First-principles data

Calculations on Cu2AuIn (F-43m, No. 216) with GGA-PBEsol (remark: without LO-TO splitting) yield a highest optical phonon frequency at Γ of 167 1/cm. Calculations on PbGeCS (R3m, No. 160) with rev-vdW-DF2 yield an average volume per atom of 19.0 Å3/atom. Calculations on ordered Hf0.5Ti0.5Si0.5Ge0.5O4 (I-4m2, No. 119) (at the lattice parameters of HfZrSiGeO8) with GGA-PBE (remark: doubtful) yield a me* of 3.58 m0. With PW91, we obtain for WNb3O8 (Pmmm, No. 47) an E_f of -2.55 eV/atom. Measurements on LaAl2 (Fd-3m) find a C11 of 144 GPa. With DFT-LDA, we obtain for cubic Laves phase lanthanum dialuminide (Fd-3m, No. 227) a DOS within ~0.2 eV of EF of 0.638 states/eV per atom, a GH of 49.36 GPa, an E_VRH of 120.7 GPa, an elastic stiffness constant C11 of 149.2 GPa, an elastic stiffness constant C12 of 34.10 GPa and an elastic stiffness constant C44 of 44.54 GPa. Calculations on AlB7Sb8 (P-6m2, No. 187) with rev-vdW-DF2 (remark: doubtful: it includes the strain energy of another functional's geometry) yield an E_f of 0.93 eV/atom. Calculations on Co2Nb2O7 (C2/c, No. 15) with r²SCAN yield a maximum local spin moment of 2.620 μ_B. With GGA-PBEsol, we obtain for GaAl2AsSb2 (Imm2, No. 44) a lowest optical phonon frequency at Γ (imaginary shown as negative) of 60.75 1/cm.